Computed values

| crystal | symmetry | case | functional | remark | result |
|---|---|---|---|---|---|
| Fe6Ga2N | P4/mmm | +2.4% biaxial strain in the (001) plane, other dimensions held | TM | - | computed band gap 0.00 eV |
| Pd2CoNi4 | Imm2 | - | GGA-PBEsol | - | mean atomic volume 11.7 Å³ per atom |
| ordered Mg0.25Cd0.75Po | P-43m | - | LAK | - | computed smallest direct gap 0.209 eV |
| NaSc2SbO6 | R3 | - | GGA-PBEsol | without LO-TO splitting | top zone-centre optical mode 672 1/cm |
| YInAl2O6 | Cm | - | r²SCAN+D3(BJ) | doubtful: it includes the strain energy of another functional's geometry | ΔHf -2.95 eV per atom |
| Pb4Fe3O8F | P4/mmm | at 3 GPa | r²SCAN | - | a-axis length 3.853 Å; c 14.97 Å; mass density 8.542 g/cm3; average nearest-neighbor distance ⟨dNN⟩ 2.152 Å; ⟨dNN⟩ (F site, 22-fold coordination) 3.472 Å |
| Sc2CI2 | R-3m | R-3m before relaxation | rev-vdW-DF2 | - | ΔHf -1.19 eV per atom |
| Ti3VAl2N2 | P-3m1 | P-3m1 ordering, 0% unlike pairs | r²SCAN | - | mean atomic volume 12.7 Å³ per atom |